Computed values

formula & symmetry & system & functional & remark & result \\
\hline
SrH$_4$O$_3$ & Pmc2$_1$, orthorhombic & under biaxial strain of +1.6% in the (100) plane, other dimensions fixed & optB88-vdW & doubtful & hole mass (harmonic mean over directions) 3.211 m_e \\
Mg$_2$GeSiN$_4$ & Pc, monoclinic & shear strain of +4.5% between the [100] and [010] directions & DFT (LDA) & - & hole mass (harmonic mean over directions) 1.666 m_e; energy relative to the unstrained cell 5.338 meV/atom; shear stress 3.431 GPa \\
Nb$_2$MgBa$_3$O$_9$ & P$\bar{3}$m1, trigonal & at p = 2.5 GPa & DFT (PBEsol) & doubtful & hole mass (harmonic mean over directions) 1.216 m_e \\
MoW$_3$S$_2$Se$_6$ & P3m1, trigonal & +2.4% [11$\bar{2}$0] uniaxial strain & GFN1-xTB (tight binding) & - & hole mass (harmonic mean over directions) 0.734 m_e; energy relative to the unstrained cell 5.224 meV/atom; uniaxial stress, positive in tension 3.667 GPa \\